First-principles data

N_2O≡Si dangling bond near the Si(001)/Si4O5N2 interface, 4.1 Å into the amorphous Si4O5N2 from interface 1, total charge 0, reaction: Si• + HF → Si-F + H; RPBE (remark: one path at one site in one model; not checked against measurements); energy barrier from the initial state to the transition state 2.14 eV; reverse energy barrier 1.33 eV; reaction energy (negative = exothermic) 0.82 eV
gaseous Ta(NEt2)3, name: tris(diethylamido)tantalum; binary-encounter-Bethe (BEB) theory on Hartree-Fock orbitals with an ωB97M-V threshold (remark: not checked against measurements; Hartree-Fock's electronic state may differ from DFT's); electron-impact TICS at 8 eV 2.29 Å²; electron-impact TICS at 10 eV 3.61 Å²; electron-impact TICS at 12 eV 5.21 Å²; electron-impact TICS at 15 eV 8.85 Å²; electron-impact TICS at 20 eV 18.0 Å²; electron-impact TICS at 30 eV 31.7 Å²
amorphous ternary oxide containing indium and gallium in a mole ratio of 2 to 1, O atom (bonded to 3 In; to 2 In and 1 Ga without the defect; 2.82 Å from the defect) at interstitial H (charge -1; as a hydroxyl; nearest metals Ga at 2.4 Å, In at 2.7 Å, In at 2.8 Å, In at 2.8 Å and In at 3.2 Å); LAK on r2SCAN geometries (remark: such values missed their lab check; a learned potential made the glass; it may ionize in a larger cell; metals trap two of the electrons, and in HSE06 such forms are almost never as stable as charge +1); C_Q (e²qQ/h) of ¹⁷O 5.65 MHz
stepped (000-1) surface of 4H-SiC (bilayer step height), all other surface sites capped by H, reaction H2O(g) → OH* + H* (dissociative adsorption; OH goes to the Si atom and H to the C atom) at an atom of a step's edge and a top atom bonded to it (bare Si and bare C), in-plane supercell area 2.62 nm²; transition-state theory on rev-vdW-DF2//r2SCAN+rVV10 (remark: r2SCAN+rVV10 missed its lab check on barriers); log₁₀ of the rate of crossing the barrier from the gas, per free site, in s⁻¹, at p = 1 Torr and T = 1100 °C 4.7; log₁₀ of the rate of crossing the barrier from the gas, per free site, in s⁻¹, at p = 1 Torr and T = 1350 °C 4.4; log₁₀ of the rate of crossing the barrier from the gas, per free site, in s⁻¹, at p = 1 Torr and T = 1600 °C 4.2
single Al adatom on suspended graphene with one C vacancy, biaxially stretched by 2%; rev-vdW-DF2 on r2SCAN+rVV10 geometries (remark: the same calculation in r2SCAN+rVV10 missed its lab check); E_ads at the most favorable site, referenced to the isolated atom, positive for binding 6.01 eV; transition-state energy relative to the isolated atom, for passage through the sheet -5.26 eV; energy change from an adatom on the pristine sheet to the most stable site -4.70 eV; E_TS for penetration vs. adatom on the pristine sheet -3.96 eV
a single Ru adatom on one layer of pseudomorphic Pd on Cu(100); r2SCAN+rVV10 (remark: the adatom is metastable, as it's lower once it enters or rearranges the surface; the adatom is partly embedded, or the surface buckles under it; the added element's arrangement is assumed); minimum adatom–Pd distance in the ground-state adsorption geometry 2.52 angstrom; z_ad − z_top(clean) at the lowest-energy site 1.65 angstrom; Bader charge at the most stable site 0.39 e; adatom spin moment magnitude (Hirshfeld) at the preferred adsorption site 2.94 μB
reaction cyclo[CH2CH2CH2CHCH]* → cyclo[CH2CH2CHCHCH]* + H* on Al-terminated γ-TiAl(110); harmonic transition-state theory on RPBE//rev-vdW-DF2; 300 °C reverse rate constant per site at unit coverages, log10(k/s⁻¹) 2.9; log10 of the reactive sticking coefficient at 300 °C -16.3
scission of surface-bound O2 to 2 surface-bound O atoms on the Co/Si termination of CoSi(100); harmonic transition-state theory on RPBE//rev-vdW-DF2 (remark: it probably has a faster way to split); log₁₀ of the forward rate constant k_f (s⁻¹) at 200 °C 12.5; log₁₀ of the forward rate constant k_f (s⁻¹) at 300 °C 12.6; log₁₀ of the forward rate constant k_f (s⁻¹) at 400 °C 12.7; 300 °C reverse rate constant per site at unit coverages, log10(k/s⁻¹) -14.3; log10 of the reactive sticking coefficient at 300 °C 0.0